Within GFN1-xTB (tight binding), WS2 (space group P63/mmc) (+3% uniaxial strain along [11-20], other dimensions held) is found to have an energy relative to the unstrained structure of 9.028 meV per atom and a stress along the uniaxial loading direction (positive for tension) of 5.435 GPa.